DFT results

At the r2SCAN level, an O atom (bonded to 3 In; 3.33 Å from the defect) at interstitial H (charge +1; as a hydroxyl; nearest metals Ga at 2.3 Å, Ga at 2.3 Å, Zn at 2.5 Å, In at 2.9 Å and In at 3.0 Å) in low-density a-InGaZnO4 (ρ = 5.53 g/cm³) (remark: not checked against measurements; a learned potential made the glass; includes a lasting rearrangement of the glass; without the cell's charged background, about 0.2 eV higher per unit of positive charge; with the core hole its sign may differ) shows an O 1s BE shift (initial state only) vs. mean O BE of the defect-free film of -0.38 eV and a defect-induced initial-state shift in the O 1s binding energy of the same atom of 0.19 eV.